DFT results

[DD-PBE0 on HSE06 geometries] wurtzite AlN [P63mc], Tc on Al's site, charge -2, spin 2, about Cs symmetry, nucleus: Al with 4 N at 1.82 to 1.91 Å, 3.33 Å from the atom with the most spin, mean of 2 alike (remark: the isotropic part lacks core polarization): isotropic component of the aluminum-27 hyperfine interaction = 3.71 MHz, ²⁷Al anisotropic hyperfine constant b (A∥ = a + 2b) = 0.43 MHz